ordered Cs0.75Rb0.25HPo (Imm2, no. 44) by r²SCAN -> ΔE_mix vs. Amm2 RbHPo and Amm2 CsHPo 2.269 meV per atom